First-principles data

With r²SCAN, we obtain for Pt1 S3 Se5 V3 [P3m1] a D(E) averaged from about 0.4 eV below to about 0.4 eV above EF of 0.480 states/eV per atom, a spin polarisation near the Fermi level of 80.82 % and a largest on-site spin moment of 1.288 μ_B. Calculations on TiNbC [I41md] with PBEsol yield a D(E) averaged from about 0.4 eV below to about 0.4 eV above EF of 0.693 states/eV per atom, a G_VRH of 42.86 GPa, an E_Hill of 119.5 GPa, an elastic stiffness coefficient c11 of 296.7 GPa, an elastic stiffness coefficient c12 of 89.69 GPa and an elastic stiffness coefficient c13 of 181.8 GPa. With r²SCAN, we obtain for ordered Sc3Si0.5Ge0.5C [Fm-3m] a D(E) averaged from about 0.4 eV below to about 0.4 eV above EF of 0.427 states/eV per atom, a frequency of the highest optical mode at Γ in the computed cell of 583.5 cm⁻¹ and a ΔH_mix relative to Sc3SiC (Pm-3m) and Sc3GeC (Pm-3m) of -0.015 meV per atom. Calculations on La1 Sn1 [P21/m] with rVV10 yield a D(E) averaged from about 0.4 eV below to about 0.4 eV above EF of 0.806 states/eV per atom. Calculations on Ca2 Co1 Ni2 [C2/m] with PBEsol+SOC (remark: not the ground state) yield a D(E) averaged from about 0.4 eV below to about 0.4 eV above EF of 1.065 states/eV per atom, a largest on-site spin moment of 0.984 μ_B and a maximum absolute local orbital moment of 0.070 μ_B. Calculations on HfTi5C6 [P-3m1] with HSE06 yield a D(E) averaged from about 0.4 eV below to about 0.4 eV above EF of 0.103 states/eV per atom. With PBEsol, we obtain for ordered Zr0.75Ti0.25CoSi [I4mm] a D(E) averaged from about 0.4 eV below to about 0.4 eV above EF of 0.740 states/eV per atom, a G_VRH of 100.6 GPa, an E_Hill of 253.3 GPa, a frequency of the highest optical mode at Γ in the computed cell of 420.5 cm⁻¹, a ΔH_mix relative to ZrCoSi (P4/nmm) and TiCoSi (P4/nmm) of 15.45 meV per atom and a Poisson's ratio (Hill) of 0.260. Calculations on Ag1 Au2 In2 Ni3 [C222] with WC yield a D(E) averaged from about 0.4 eV below to about 0.4 eV above EF of 0.663 states/eV per atom. Calculations on S5 Se3 Sn3 Ta1 [Pm] with vdW-DF-cx yield a D(E) averaged from about 0.4 eV below to about 0.4 eV above EF of 0.200 states/eV per atom. Calculations on Al5 Bi3 Ga2 P4 [R3m] with PBEsol yield a D(E) averaged from about 0.4 eV below to about 0.4 eV above EF of 0.144 states/eV per atom, a G_VRH of 28.32 GPa, an E_Hill of 73.17 GPa, an elastic stiffness coefficient c11 of 98.58 GPa, an elastic stiffness coefficient c12 of 40.57 GPa and an elastic stiffness coefficient c13 of 32.59 GPa. Calculations on Mo3 Ta1 [Immm] with vdW-DF-C09 yield a D(E) averaged from about 0.4 eV below to about 0.4 eV above EF of 0.527 states/eV per atom. Calculations on Sc6Sn2SiTe3 [C2/m] (at 0.5 GPa) with r²SCAN yield a D(E) averaged from about 0.4 eV below to about 0.4 eV above EF of 0.242 states/eV per atom. Calculations on Ir4CuPd5 [P2/m] with PBEsol yield a D(E) averaged from about 0.4 eV below to about 0.4 eV above EF of 1.093 states/eV per atom, a G_VRH of 112.9 GPa, an E_Hill of 295.9 GPa, a frequency of the highest optical mode at Γ in the computed cell of 250.9 cm⁻¹, a ΔH_mix relative to Ir2Pd3 (R-3m) and Ir2Cu3 (R-3m) of -18.34 meV per atom and a Poisson's ratio (Hill) of 0.310. With optB88-vdW, we obtain for Zr2V2SnGe [Imma] a D(E) averaged from about 0.4 eV below to about 0.4 eV above EF of 0.568 states/eV per atom. Calculations on Mo1 Nb2 Ni3 Ti6 [Cmmm] with HSE06 yield a D(E) averaged from about 0.4 eV below to about 0.4 eV above EF of 0.745 states/eV per atom and a ΔH_mix relative to Ti2NbNi (P4/mmm) and Ti2MoNi (P4/mmm) of 13.30 meV per atom. Calculations on Ba2 Ca1 Zn1 [Cmm2] with BEEF-vdW yield a D(E) averaged from about 0.4 eV below to about 0.4 eV above EF of 1.243 states/eV per atom. With WC, we obtain for Zr2MoWGe4Si4 [C222] a D(E) averaged from about 0.4 eV below to about 0.4 eV above EF of 0.260 states/eV per atom. With PBEsol, we obtain for Al8 Co1 Fe1 Mn2 [I4/mmm] a D(E) averaged from about 0.4 eV below to about 0.4 eV above EF of 0.542 states/eV per atom, a spin polarisation near the Fermi level of -26.89 %, a G_VRH of 78.61 GPa, an E_Hill of 200.3 GPa, a frequency of the highest optical mode at Γ in the computed cell of 439.6 cm⁻¹ and a largest on-site spin moment of 0.993 μ_B. Calculations on ordered Al1.5Ga0.5NP [Cmm2] with r2SCAN+SOC yield a D(E) averaged from about 0.4 eV below to about 0.4 eV above EF of 0.110 states/eV per atom. With HSE06, we obtain for elemental gallium (Ga) [R-3m] (under an applied pressure of 1 GPa) a D(E) averaged from about 0.4 eV below to about 0.4 eV above EF of 0.183 states/eV per atom. Calculations on Al4 Ru2 Sc3 Ti3 [I4/mmm] with r²SCAN yield a D(E) averaged from about 0.4 eV below to about 0.4 eV above EF of 0.729 states/eV per atom. With optB88-vdW, we obtain for C6 Mo1 Nb1 Ta4 [P3m1] a D(E) averaged from about 0.4 eV below to about 0.4 eV above EF of 0.388 states/eV per atom. Calculations on 1T-NbSe2 [P-3m1] with BEEF-vdW yield a D(E) averaged from about 0.4 eV below to about 0.4 eV above EF of 0.569 states/eV per atom. With BEEF-vdW, we obtain for ordered CaCdSi0.25Ge0.75 [I4mm] (remark: doubtful) a D(E) averaged from about 0.4 eV below to about 0.4 eV above EF of 0.231 states/eV per atom.